With GFN1-xTB (tight binding), we obtain for GaAl2As3 (Cm) (Cm order with 39% unlike pairs) an average volume per atom of 22.4 Å3/atom.